DFT results

Crystal & Symmetry & Case & Functional & Remark & Result \\
\hline
Sc$_5$S$_2$ & C2/c & (100) surface plane, 14.5-Å-thick slab & DFT-HSE06 & - & density of states N(E) averaged over approximately E$_F$ ± 0.2 eV 0.699 states/eV per atom \\
Zn$_2$InSb$_2$ & P$\bar{3}$m1 & - & r2SCAN+SOC & - & density of states N(E) averaged over approximately E$_F$ ± 0.2 eV 0.318 states/eV per atom \\
Ni$_2$CuIn & I$\bar{4}$m2 & (100) surface plane, 5.6-Å-thick slab & DFT-HSE06 & - & density of states N(E) averaged over approximately E$_F$ ± 0.2 eV 0.443 states/eV per atom \\
Cr3N & P6322 & (11-20) surface, 6.9 Å film & DFT-PBEsol & - & density of states N(E) averaged over approximately E$_F$ ± 0.2 eV 0.986 states/eV per atom \\
LaAu$_2$Ag$_2$ & I4/mmm & (100) surface plane, 4.0-Å-thick slab & DFT-r2SCAN & - & density of states N(E) averaged over approximately E$_F$ ± 0.2 eV 0.808 states/eV per atom \\
Hf$_3$ZrBi$_2$P$_2$ & P3m1 & (11$\bar{2}$0) surface plane, 7.6-Å-thick slab & DFT-PBEsol & - & density of states N(E) averaged over approximately E$_F$ ± 0.2 eV 0.603 states/eV per atom \\
Zr$_2$Ti$_2$C$_3$ & C2/m & (001) surface plane, 5.3-Å-thick slab & DFT-HSE06 & - & density of states N(E) averaged over approximately E$_F$ ± 0.2 eV 0.479 states/eV per atom \\
C49 titanium disilicide & Cmcm & - & rev-vdW-DF2 & - & density of states N(E) averaged over approximately E$_F$ ± 0.2 eV 0.267 states/eV per atom \\
W$_4$Mo$_5$ & I4/mmm & (110) surface plane, 20.0-Å-thick slab & DFT (LDA) & doubtful & density of states N(E) averaged over approximately E$_F$ ± 0.2 eV 0.640 states/eV per atom \\
Y$_3$Sn$_7$ & Cmmm & (100) surface plane, 6.5-Å-thick slab & DFT-HSE06 & doubtful: the cells may differ in a second way, such as a distortion that only some of them made, so their differences needn't come from the stated change & density of states N(E) averaged over approximately E$_F$ ± 0.2 eV 0.513 states/eV per atom \\
FeCo3Ge & Cmcm & (001) surface, 4.0 Å film & r2SCAN+rVV10 & - & density of states N(E) averaged over approximately E$_F$ ± 0.2 eV 0.662 states/eV per atom; maximum spin magnetic moment on a single atom 3.165 μ_B \\
IrCoCuAl & F$\bar{4}$3m & (110) surface plane, 8.2-Å-thick slab & optPBE-vdW & - & density of states N(E) averaged over approximately E$_F$ ± 0.2 eV 1.064 states/eV per atom; near-E$_F$ spin polarization -57.48 %; maximum spin magnetic moment on a single atom 1.520 μ_B \\
Fe3Co2Ni & P4mm & (110) surface, 3.5 Å film & HISS & - & density of states N(E) averaged over approximately E$_F$ ± 0.2 eV 0.120 states/eV per atom; near-E$_F$ spin polarization 98.88 %; maximum spin magnetic moment on a single atom 3.319 μ_B \\
SrAg$_2$GeSi & I4mm & (100) surface plane, 8.7-Å-thick slab & vdW-DF2 & - & density of states N(E) averaged over approximately E$_F$ ± 0.2 eV 0.381 states/eV per atom \\
La$_2$Y$_4$Sn$_3$O$_2$ & I4/mmm & (101) surface plane, 13.7-Å-thick slab & MS1 & - & density of states N(E) averaged over approximately E$_F$ ± 0.2 eV 0.604 states/eV per atom \\
La$_5$AgZn$_4$ & - & (110)-oriented slab, around 8 angstroms thick, outermost silver swapped out for gold & DFT-HSE06 & - & density of states N(E) averaged over approximately E$_F$ ± 0.2 eV 0.645 states/eV per atom \\
ScCo$_2$ & P6$_3$/mmc & (10$\bar{1}$0) surface plane, 8.2-Å-thick slab & r2SCAN+rVV10 & - & density of states N(E) averaged over approximately E$_F$ ± 0.2 eV 0.783 states/eV per atom; near-E$_F$ spin polarization -33.67 %; maximum spin magnetic moment on a single atom 1.964 μ_B \\
Sc3SiTe2 & C2/m & (010) surface, 6.0 Å film & HSE12 & - & density of states N(E) averaged over approximately E$_F$ ± 0.2 eV 0.311 states/eV per atom \\
AgCrTe2 & R-3m & (10-10) surface, 3.4 Å film & r2SCAN+SOC & - & density of states N(E) averaged over approximately E$_F$ ± 0.2 eV 0.543 states/eV per atom; maximum spin magnetic moment on a single atom 3.732 μ_B; maximum absolute local orbital moment 0.017 μ_B \\
ScZrTe & P4/nmm & (001) surface plane, 7.9-Å-thick slab & r2SCAN+SOC & - & density of states N(E) averaged over approximately E$_F$ ± 0.2 eV 1.464 states/eV per atom \\
Ba$_2$Ag & I4/mmm & (100) surface plane, 12.2-Å-thick slab & DFT-HSE06 & - & density of states N(E) averaged over approximately E$_F$ ± 0.2 eV 0.796 states/eV per atom \\
ScTiIrNi & F$\bar{4}$3m & (110) surface plane, 8.8-Å-thick slab & DFT-r2SCAN & - & density of states N(E) averaged over approximately E$_F$ ± 0.2 eV 0.737 states/eV per atom \\
ScRu$_4$Sn$_6$ & I$\bar{4}$2m & (100) surface plane, 10.2-Å-thick slab & DFT (LDA) & - & density of states N(E) averaged over approximately E$_F$ ± 0.2 eV 0.675 states/eV per atom \\
MoO2 & - & (110) film, about 10 Å thick, with S for the outermost O & DFT-r2SCAN & - & density of states N(E) averaged over approximately E$_F$ ± 0.2 eV 0.491 states/eV per atom \\